First-principles data

Task: estimate the DFT (r2SCAN) result for K<sub>7</sub>BaHfNb<sub>7</sub>O<sub>24</sub> [#160].
Answer: least principal strain coefficient in a field along the polar axis 4.0 pC/N, largest coupling of a shear thickness vibration 55.8 %, largest transverse coefficient e31,f of a clamped film 5.12 C/m² and largest harvesting figure e31,f²/ε 45.2 GPa

Task: estimate the Boltzmann equation in PET-MAD, on a structure that the potential relaxed and DFT didn't result for Cs<sub>4</sub>TlPb<sub>2</sub>BiO<sub>6</sub> [#4] (temperature: 300).
Answer: share of the lattice thermal conductivity that is tunnelling between modes at 300 K by the Boltzmann equation in a learned potential 31.07 %, share of the heat-carrying phonons' scattering that is by four-phonon collisions at 300 K by the Boltzmann equation in a learned potential 11.6 %, free path beyond which half of the heat is carried at 300 K by the Boltzmann equation in a learned potential 18.9 nm, lattice thermal conductivity along a at 300 K by the Boltzmann equation in a learned potential 0.60 W/(m K), lattice thermal conductivity along b at 300 K by the Boltzmann equation in a learned potential 0.66 W/(m K) and lattice thermal conductivity along c at 300 K by the Boltzmann equation in a learned potential 0.53 W/(m K)

Q: What does DFT (r2SCAN) give for LiMgAlP<sub>2</sub> [#82]?
A: The bulk modulus is 68 GPa.

Q: What does DFT (r2SCAN) give for Mo7Tc [Im-3m]?
A: The net moment is 0.0 μB per atom.

Q: What does hybrid DFT (HSE06) give for Y<sub>2</sub>CS [#166]?
A: The calculated band gap is 0.5 eV.

Task: estimate the DFT (r2SCAN) result for Li<sub>4</sub>Au<sub>2</sub>InSn [#115].
Answer: density 8.00 g/cm³, energy above competing phases -1 meV/atom, cohesive energy 2.89 eV/atom and states at Fermi level 0.26 per eV per atom

Task: estimate the r2SCAN+rVV10 result for the Ag<sub>3</sub>SnGe<sub>3</sub>SiP<sub>6</sub>(110) surface [#8] (remark: may be polar).
Answer: surface energy 1.1 J/m²

Q: What does Boltzmann equation in PET-MAD, on a structure that the potential relaxed and DFT didn't give for barium metasilicate [#15] (temperature: 300)?
A: The share of the lattice thermal conductivity that is tunnelling between modes at 300 K by the Boltzmann equation in a learned potential is 8.06 %, the share of the heat-carrying phonons' scattering that is by four-phonon collisions at 300 K by the Boltzmann equation in a learned potential is 5.2 %, the free path beyond which half of the heat is carried at 300 K by the Boltzmann equation in a learned potential is 33.1 nm, the lattice thermal conductivity along a at 300 K by the Boltzmann equation in a learned potential is 2.24 W/(m K), the lattice thermal conductivity along b at 300 K by the Boltzmann equation in a learned potential is 2.19 W/(m K) and the lattice thermal conductivity along c at 300 K by the Boltzmann equation in a learned potential is 2.91 W/(m K).

Task: estimate the r2SCAN, of the electrons alone, at long wavelengths result for lithium metavanadate [#15].
Answer: birefringence 0.187 and refractive index 1.844

Task: estimate the DFT (r2SCAN) result for Y<sub>2</sub>BiS [#166].
Answer: bulk modulus 74 GPa

Task: estimate the DFT (r2SCAN) result for γ-lithium beryllium silicate.
Answer: calculated band gap 6.6 eV

Task: estimate the r2SCAN+D4 result for Ce<sub>2</sub>CH<sub>2</sub> [#164] (remark: the magnetic order is undecided).
Answer: largest atomic moment 0.66 μB, magnetisation 0.28 T, size of the spin polarisation at Fermi level 75 % and lead of parallel spins over the best other order 1.7 meV per magnetic atom

Q: What does hybrid DFT (HSE06) give for Cs4B6Sb11 [R3]?
A: The calculated band gap is 1.0 eV.

Task: estimate the DFT (r2SCAN) result for SrCdSn<sub>2</sub>O<sub>6</sub> [#146].
Answer: electronic permittivity by r2SCAN 3.95

Q: What does hybrid DFT (HSE06) give for chalcopyrite InAlAs<sub>2</sub>?
A: The calculated band gap is 1.6 eV.

Q: What does Ziman's formula (on r2SCAN's electron-phonon coupling, with PBEsol's spin-orbit correction) give for Mg<sub>2</sub>HfN<sub>2</sub> [#186] (spin-orbit: if heavy)?
A: The rise of the phonon-limited resistivity with temperature at 300 K in r2SCAN, with any correction for spin-orbit coupling is 0.479 % per K.

Q: What does DFT (r2SCAN) give for CaLa(O<sub>2</sub>)<sub>2</sub>F [#63]?
A: The strongest Raman line above 50 cm⁻¹ is 875 cm⁻¹, the scattering efficiency of the strongest Raman line above 50 cm⁻¹ is 124.2 10⁻⁹ per cm and steradian, the scattering efficiency of all the Raman lines above 50 cm⁻¹, longitudinal ones aside is 316.9 10⁻⁹ per cm and steradian, the share of the strongest Raman line in the spectrum's area is 39 % and the highest vibration at Γ, without the longitudinal shift is 880 cm⁻¹.

Q: What does phonons alone in r2SCAN, at 300 K give for ScZrZnGa<sub>3</sub>Al<sub>10</sub> [#99]?
A: The mean free path of electrons at 300 K in r2SCAN is 12.7 nm.

Task: estimate the DFT (r2SCAN) result for In<sub>3</sub>AlS<sub>6</sub> [#146].
Answer: density 4.47 g/cm³, energy above competing phases 46 meV/atom and cohesive energy 3.70 eV/atom

Q: What does r2SCAN+rVV10 give for the (121) surface of (SF3)(BF4) [I-4] (remark: perhaps lowered by a distortion)?
A: The surface energy is 0.1 J/m².

Q: What does DFT (r2SCAN) give for LuBiO3 [R3c]?
A: The volume is 15 Å³ per atom.

Q: What does DFT (r2SCAN) give for HfZrCl<sub>8</sub> [#5]?
A: The density is 3.45 g/cm³, the energy above competing phases is 44 meV/atom and the cohesive energy is 4.31 eV/atom.

Q: What does DFT (r2SCAN) give for the Mg<sub>2</sub>Ti<sub>3</sub>O<sub>8</sub>(211) surface [#2]?
A: The surface energy is 1.2 J/m².

Q: What does HSEsol give for CdSe2 [Pbca]?
A: The energy of formation is -0.4 eV per atom.

Q: What does DFT (r2SCAN) give for Gd<sub>2</sub>Te<sub>2</sub>O<sub>7</sub> [#227] (remark: the magnetic order is undecided)?
A: The net moment is 0.0 μB per atom.

Task: estimate the r2SCAN+rVV10 result for CdIn<sub>3</sub>AsSe<sub>4</sub> [#160].
Answer: static permittivity 10

Task: estimate the DFT (r2SCAN) result for Sc<sub>3</sub>In<sub>5</sub>O<sub>12</sub> [#148].
Answer: net moment 0.0 μB per atom

Task: estimate the DFT (r2SCAN) result for Zr4Pd2N [Fd-3m].
Answer: net moment 0.0 μB per atom

Task: estimate the DFT (r2SCAN) result for PaB<sub>4</sub> [#127].
Answer: resistivity at 300 K of a square wire 8 nm wide in r2SCAN 38.7 μΩ cm

Task: estimate the DFT (PBEsol) result for MgHfH4 [R-3m].
Answer: shear modulus 60 GPa and Young's modulus 150 GPa

Task: estimate the DFT (r2SCAN) result for MgZn<sub>4</sub>O<sub>5</sub> [#36].
Answer: density-of-states mass of the electrons 0.25 mₑ, density-of-states mass of the holes 3.14 mₑ, electrons' least distance to the next band, among the states near their edge 3.34 eV, electron mass in the lightest direction 0.25 mₑ, electron mass in the heaviest direction 0.26 mₑ and distance from the electrons' edge to the other spin's 0.00 eV

Task: estimate the r2SCAN+rVV10 result for Li<sub>3</sub>ScTi<sub>4</sub>Co<sub>2</sub>Ni<sub>3</sub>Ge<sub>5</sub> [#5].
Answer: bulk modulus 146 GPa